Calculated properties

With r²SCAN-D4/SMD//B3LYP-D4, we obtain for Ge–H bond cleavage by H2O in the Ge(SiH3)2F–H cluster model of SiGe in aqueous solution (associative route in pure H₂O, 3 explicit waters in addition to the reactants) (remark: this method missed its lab check; ωB97M-V's barriers for Ge and SiGe are far above those from measured etch rates) a Gibbs free energy of activation ΔG‡ at 25 °C for the greatest climb from the reactants or any previously reached minimum of 108.9 kJ/mol and a log10 of the Eyring rate constant per bond (s⁻¹) in pure water at 25 °C of -6.3.
With detailed balance with unit sticking on rev-vdW-DF2, we obtain for CH3CHNCH3* on Al-terminated RuAl(100) (remark: this method missed its lab check on binding energies) a log10(k_d/s⁻¹) for desorption at 200 °C of 3.4, a log10(k_d/s⁻¹) for desorption at 300 °C of 5.9 and a log10(k_d/s⁻¹) for desorption at 400 °C of 7.7.
Calculations on interstitial C next to interstitial O in 4H-SiC (P63mc) (4H polytype, charge +1, Cs symmetry, local vibrational mode: the 3rd highest of 4) with PBEsol at r²SCAN's lattice yield a harmonic vibrational frequency of 1039 cm^-1.
With r²SCAN-D4/SMD//B3LYP-D4 with no outer waters, we obtain for the ligand-exchange equilibrium [GeF3(OH)(H2O)2] + HF ⇌ [GeF4(H2O)2] + H2O in water (remark: not checked against measurements, and ωB97M-V/SMD's mean absolute error on binding constants is 8.1 log units) a log_10 K (25 °C) of 6.9.
Calculations on NbSi2 (P6222) with PBEsol on rescaled r²SCAN geometries yield a bulk N(E_F) of 0.353 states/(eV atom).
With rev-vdW-DF2, we obtain for CH3N(C)CH3(ads) on CoAl(110) with Al/Co termination (remark: this method missed its lab check) a formation energy relative to CH4(g), NH3(g) and H2(g) of 1.98 eV.
Calculations on (Y + Sb)-doped rutile TiO2 (8-f.u. cell, Ti sites substituted with 1 Y and 1 Sb) (minimum-energy configuration among those sampled, fully optimized, C2/m symmetry, axes as in undistorted rutile, ordered a ≤ b) with PBEsol (remark: the same calculation in r2SCAN+rVV10 missed its lab check; functionals disagree on whether it's polar; undoped rutile TiO2 comes out much too soft) yield an a-axis soft-mode frequency of 21 cm^-1, a polar soft-mode frequency ω_SM along b of 21 cm^-1, a soft-mode frequency ω_s in the c direction of 58 cm^-1, a relative contribution of the soft mode to the lattice dielectric constant along a of 0.38, a relative contribution of the soft mode to the lattice dielectric constant along b of 0.38 and a relative weight of the soft mode in the phonon part of the permittivity (E ∥ c) of 0.85.
With HSE06 on r²SCAN+rVV10 geometries, we obtain for the polar Pca2₁ phase of ZrO2 with 6.25 cat.% Ti (0 GPa, one Zr30Ti2O64 quasirandom supercell, spatially uniform +P to −P switching, tetragonal pathway) a calculated band gap (at the transition state) of 4.83 eV.
With LAK, we obtain for LaAuAl3 (No. 107) (cell and coordinates from the r²SCAN meta-GGA) a Sharvin conductance per unit area through the (001) plane of 0.312 ×10¹⁵ S/m², a Sharvin conductance per unit area through the (100) plane of 0.342 ×10¹⁵ S/m², a Sharvin conductance per unit area through the (110) plane of 0.318 ×10¹⁵ S/m², a Sharvin conductance per unit area through the (101) plane of 0.346 ×10¹⁵ S/m² and a Sharvin conductance per unit area through the (111) plane of 0.324 ×10¹⁵ S/m².
Calculations on the N primary knock-on atom (PKA) in Si3N4 (β-Si3N4, site off the C_3 axes, CN = 3 (Si), 182-atom cell, T = 0 K, initial velocity ∥ [-0.28 -0.4 0.68 1], 27° from a PKA→neighbor bond, impact parameter b = 0.5 Å to N at 2.8 Å along the path) with r²SCAN molecular dynamics yield a maximum kinetic energy of any atom other than the PKA at a recoil energy of 11.9 eV of 3.3 eV, a maximum kinetic energy of any atom other than the PKA at a recoil energy of 17.2 eV of 4.9 eV, a maximum kinetic energy of any atom other than the PKA at a recoil energy of 20.6 eV of 5.8 eV, a maximum kinetic energy of any atom other than the PKA at a recoil energy of 24.8 eV of 7.0 eV, a maximum kinetic energy of any atom other than the PKA at a recoil energy of 27.1 eV of 7.6 eV and a maximum kinetic energy of any atom other than the PKA at a recoil energy of 29.7 eV of 8.2 eV.
With ωB97M-V/C-PCM//B3LYP-D4 with no outer waters, we obtain for the aqueous equilibrium [Al(H2O)6]³⁺ + C4H4O6²⁻ ⇌ [Al(C4H4O6)(H2O)4]⁺ + 2 H2O (ligand, in any protonation state: L-tartrate) (remark: the same calculation in ωB97M-V/SMD missed its lab check) a log10 of the association constant at 25 °C of 31.7.
Calculations on the reaction MgCp2 → Mg(C5H5)* + C5H5* (dissociative adsorption) on clean Si(100)-p(2×2) with buckled dimers (surface cell area 1.18 nm²) with rev-vdW-DF2//r²SCAN+rVV10 (remark: r2SCAN+rVV10 missed its lab check on barriers) yield an activation barrier from an intermediate of 0.66 eV, an apparent activation energy (TS relative to the separated reactants) of -0.99 eV and a reverse barrier relative to an intermediate state of 0.66 eV.
With scalar-relativistic LDA, we obtain for a neutral K atom interacting with a neutral Cu atom in vacuum (lowest-energy state found, zero impact parameter, as a function of c.m. collision energy) (remark: not checked against measurements) a distance of closest approach r_0 at E = 1 eV of 1.737 Å, a distance of closest approach r_0 at E = 3 eV of 1.609 Å, a distance of closest approach r_0 at E = 10 eV of 1.402 Å, a distance of closest approach r_0 at E = 30 eV of 1.181 Å, a distance of closest approach r_0 at E = 100 eV of 0.919 Å and a distance of closest approach r_0 at E = 300 eV of 0.702 Å.
With transition-state theory with Eckart tunneling on ωB97M-V//ωB97X-D3(BJ), we obtain for the gas-phase reaction MoCl5 + Si(OOH)(OSiH3)3 → Mo(OOSi(OSiH3)3)Cl4 + HCl (second reactant: a molecular model of a hydroperoxide; surface modeled: silica) (remark: not checked against measurements; another of the model's groups binds in the highest saddle, which may lie too low) a log₁₀[k_∞(100 °C)/(cm³ molec⁻¹ s⁻¹)] of -18.3, a log₁₀[k_∞(200 °C)/(cm³ molec⁻¹ s⁻¹)] of -18.1, a log₁₀[k_∞(300 °C)/(cm³ molec⁻¹ s⁻¹)] of -18.0 and a log₁₀[k_∞(400 °C)/(cm³ molec⁻¹ s⁻¹)] of -17.8.
Calculations on a C atom (bonded to H and 2 C; one of 5 alike) of intact adsorbed aniline on am-InGaZnO4 with a surface OH concentration of 6.9 per nm² (adsorption density 0.86 nm⁻²) with r²SCAN ΔSCF on r²SCAN+rVV10 geometries (remark: not checked against measurements; one small patch, and a learned potential made the glass; the surface is metastable, as it has a lower form) yield a core-level C 1s binding-energy shift (relative to C bonded to H and 2 C in gaseous aniline, 1.39 and 1.39 Å from its heavy neighbours) of 0.14 eV, an initial-state part of the C 1s shift (relative to C bonded to H and 2 C in gaseous aniline, 1.39 and 1.39 Å from its heavy neighbours) of 1.11 eV and a final-state (screening) part of the C 1s shift (relative to C bonded to H and 2 C in gaseous aniline, 1.39 and 1.39 Å from its heavy neighbours) of -0.97 eV.
With ωB97X-D3(BJ), we obtain for gaseous WCl5(NHMe2)⁻ (triplet, anion of: pentachloro(dimethylamine)tungsten) a zero-point energy of 2.804 eV.
With a collision-limit estimate on PBE0-D3(BJ), we obtain for the gas-phase reaction Ta(allyl)Cl4 → TaCl4 + allyl (remark: not checked against measurements) a log10 k_∞ (s⁻¹), upper bound, 200 °C of 0.2, a log10 k_∞ (s⁻¹), upper bound, 300 °C of 3.5 and a log10 k_∞ (s⁻¹), upper bound, 400 °C of 5.8.
Calculations on splitting of surface-bound Ru(CH2C(CH)CH2)(C6H6) into surface-bound Ru(C6H6) and CH2C(CH)CH2 on ruthenium(0001) with harmonic transition-state theory on RPBE//rev-vdW-DF2 yield a log₁₀ of the forward rate constant k_f (s⁻¹) at 200 °C of 10.0, a log₁₀ of the forward rate constant k_f (s⁻¹) at 300 °C of 10.5, a log₁₀ of the forward rate constant k_f (s⁻¹) at 400 °C of 10.9 and a log₁₀(k_−1/s⁻¹), reverse step, per site with θ = 1 for each reacting adsorbate, T = 300 °C of 8.6.
Calculations on freestanding WSi2N4 monolayer with one W vacancy with r²SCAN+rVV10 (remark: not checked against measurements) yield a formation enthalpy of the neutral defect with respect to bcc W of 7.55 eV.
With r2SCAN, we obtain for N_O in amorphous In-Ga-Zn-O (In:Ga:Zn = 3:1:1) (on O site, pre-defect bond distances to Zn/In/In = 1.92/2.06/2.08 Å) (remark: a learned potential made the glass; not checked against measurements, and a related check on crystals missed; the RPA puts such levels lower in energy; one site in one model) a (-1/+1) defect level below the bottom of the conduction band of 0.54 eV.
With ωB97M-V//r²SCAN+rVV10, we obtain for N adatom on clean In0.5Ga0.5As(110) (0.69/nm² coverage) (remark: the same calculation in r2SCAN+rVV10 missed its lab check; the alloy is an ordered stand-in; a bond of the surface opens) an E_ad (negative values indicate attraction to the surface) of -3.02 eV and an E(adsorbate/surface) − E(surface) − ½E(N2) of 1.98 eV.
Calculations on the band of the O-H stretch of hydrogen-bonded OH bonded to two Al (the lower in wavenumber of 2 such; one mode per cell) at the reacting site after the step O-H* + Hf(MeCp)2Me(OMe) → O-Hf(MeCp)2(OMe)* + CH4 on α-Al2O3(0001) (hydroxylated, bridging OH: 15.3 nm⁻²) (1.4 nm² supercell) with r²SCAN+rVV10 (remark: the product may have lower forms) yield an average length of the stretching bonds of 0.971 Å, a Cartesian force constant of the bonded pair projected onto the bond axis of 42.4 eV/Å² and a H···O hydrogen bond distance of 1.70 Å.
Calculations on the reaction RuCpEt(CO)2 → Ru(C5H5)Et(CO)* + CO* (RuCpEt(CO)2 = dicarbonyl(cyclopentadienyl)(ethyl)ruthenium) on bare Cu(111) (0.88 nm² cell) with optB88-vdW//r²SCAN+rVV10 (remark: not checked against measurements) yield a reaction energy with the products still adsorbed, referenced to the separated reactants of -0.62 eV.
With rev-vdW-DF2//r²SCAN+rVV10, we obtain for H2O adsorbed on a full inhibitor layer of aniline (bound by aniline + OH* → C6H6N* + H2O; 2.7 per nm²) on a-MoO3 with 4.1 OH/nm² (Mo native oxide model) (1.46 nm² surface unit cell) (remark: r2SCAN+rVV10 missed its lab check on layers' densities and losses; one patch of a glass that a learned potential made) a molecular adsorption energy (negative if bound) of -0.45 eV.